Calculated properties

(001)-oriented ZrP2O7 surface (Pnnm, No. 58), t_film = 8.2 Å | r2SCAN | electron affinity χ: 5.26 eV
(100)-oriented WVO4 surface (P-421m, No. 113), t_film = 9.4 Å | HISS (remark: doubtful) | computed min. direct gap: 1.096 eV
(100)-oriented MnNi2Zn surface (I4/mmm, No. 139), t_film = 7.5 Å | HSE06 | largest local magnetic moment (spin contribution): 4.237 Bohr magnetons
BeHg4Se3Te2 (Imm2, No. 44) | PET-OMAD-S (machine-learned potential) | volume per atom: 28.3 Å³/atom